HISS predicts that substitutional Si on an Al site near the amorphous Al₂O₃/amorphous InGa₃Zn₂O₈ interface (d = 5.0 Å from interface 2 into a-Al₂O₃, local coordination 5 × O) (remark: one site in one model; shallow levels aren't counted) has a stable charge state q for any EF in the a-InGa₃Zn₂O₈ gap of 1 e.